DFT results

## polar orthorhombic ZrO2 (space group Pca2_1) with 3.12% of the cations replaced by Ge and 3.12% by Ce, zero stress, one Zr30GeCeO64 special quasirandom structure (SQS)
r2SCAN+rVV10 results
effective coordination number of germanium: 5.7
mean Ge bond length: 1.934 angstrom
effective coordination number of zirconium: 6.6
mean Zr bond length: 2.143 angstrom
effective coordination number of cerium: 6.7
mean Ce bond length: 2.262 angstrom

## Ge,Ti co-doped antipolar orthorhombic Pbca ZrO2 with 3.12% Ge and 3.12% Ti on the cation sites, zero stress, one Zr30GeTiO64 special quasirandom structure (SQS)
r2SCAN+rVV10 results
effective coordination number of germanium: 5.8
mean Ge bond length: 1.952 angstrom
effective coordination number of zirconium: 6.8
mean Zr bond length: 2.146 angstrom
effective coordination number of titanium: 6.2
mean Ti bond length: 2.035 angstrom